ZrAuGa [F-43m, cubic] / r²SCAN / magnetic moment per atom: 0.00 Bohr magnetons per atom